GGA-PBE gives the neutral Sr vacancy (VSr) in rock-salt strontium monotelluride (Te-rich limit, 32-atom supercell) (remark: doubtful) an E_f of 2.14 eV.